r2SCAN+rVV10 predicts that MoB6O12 in R-3 has a shear modulus of 21 GPa and a Young's modulus of 58 GPa.
r²SCAN predicts that α-PbO2-type IrO2 has a shear modulus of 106 GPa and a Young's modulus of 280 GPa.
r2SCAN+rVV10 predicts that RhPt2SnBi2 in P-3m1 has a shear modulus of 40 GPa and a Young's modulus of 108 GPa.
r²SCAN gives ThBe13 in Fm-3c a shear modulus of 127 GPa and a Young's modulus of 281 GPa.